{"formula": "Al3AsSe3", "sg": "Cm", "xc": "r2SCAN+rVV10", "maximum phonon frequency [1/cm]": 452, "highest LO phonon frequency at Γ [1/cm]": 449, "⟨ω_ph⟩ [1/cm]": 220, "Debye temperature from the mean lattice vibrational frequency [K]": 422, "largest gap in the phonon spectrum [1/cm]": 61, "vibrational energy at 0 K [meV per atom]": 40.9}